compound, space group, functional, result
orthorhombic FeIn2O8Te, #65, r²SCAN+U, iron 3d occupation number per atom 5.6; Fe 3d-band center vs. EF (occupied states) -5.69 eV; indium 5s occupation number per atom 0.5; In 5s-band center vs. EF (occupied states) -5.23 eV; indium 5p occupation number per atom 0.7; In 5p-band center vs. EF (occupied states) -3.64 eV
Mo12PtGe3, Pmmm, r²SCAN, theoretical energy band gap 0.0 eV
monoclinic P2Se6Sn2, #7, r²SCAN+rVV10, elastic stiffness C11 45.7 GPa; elastic stiffness C12 16.5 GPa; elastic stiffness C13 12.3 GPa; elastic stiffness C22 35.5 GPa; elastic stiffness C23 16.5 GPa; elastic stiffness C33 28.9 GPa
Sr4N2Se, Cmcm, r²SCAN, Vzz at the N nucleus -1.07 ×10²¹ V/m²; EFG asymmetry parameter η at the N site 0.28; N quadrupolar coupling magnitude 0.531 MHz; highest-frequency N NQR line 0.435 MHz; Vzz at the Se nucleus -6.79 ×10²¹ V/m²; EFG asymmetry parameter η at the Se site 0.32
tetragonal CaIn4Mg3, #123, r²SCAN, resistivity–mean free path product along the worst axis 12.4 ×10⁻¹⁶ Ω m²
ScMnNiSi2, I-4m2, r²SCAN, mean Bader effective charge QB of Sc 1.61 e; mean Bader effective charge QB of Mn 0.34 e; mean Bader effective charge QB of Ni -0.55 e; mean Bader effective charge QB of Si -0.70 e
orthorhombic HfMnP, #62, r²SCAN, Hf magnetic moment -0.15 Bohr magnetons; Mn magnetic moment 2.35 Bohr magnetons; P magnetic moment -0.03 Bohr magnetons
orthorhombic C4H2ClN3O2, #33, r²SCAN+rVV10 shifted to the HSE06 gap, direct-transition absorption onset at α = 1 × 10⁴ cm⁻¹ 4.03 eV; theoretical optical absorption onset relative to Eg 0.06 eV; direct-transition absorption onset at α = 10 × 10⁴ cm⁻¹ 4.07 eV; optical absorption coefficient for vertical transitions at a wavelength of 589 nm 0.00 per μm; photovoltaic efficiency limit of a 0.5 μm film from direct optical transitions 0.0 %
rhombohedral AsCaCdH, #166, r²SCAN with spin–orbit coupling, spin splitting of the valence band 0.00 meV; coefficient α of the SOC-induced valence-band spin splitting 0.00 eV Å; CB spin splitting 0.00 meV; spin-splitting parameter α of the conduction band 0.00 eV Å
MnCu14Al, Amm2, r²SCAN, PDOS(EF) of manganese 3d orbitals per eV per atom of Mn 0.79; PDOS(EF) of copper 3d orbitals per eV per atom of Cu 0.11; PDOS(EF) of aluminum 3p orbitals per eV per atom of Al 0.56
orthorhombic NbRu3Y2, #65, r²SCAN, average volume per atom 18 Å³/atom
CsCdBi, P4/nmm, r²SCAN+rVV10, nearest-neighbour bond length d(Cd–Bi) 3.05 angstrom; nearest-neighbour bond length d(Cs–Bi) 3.82 angstrom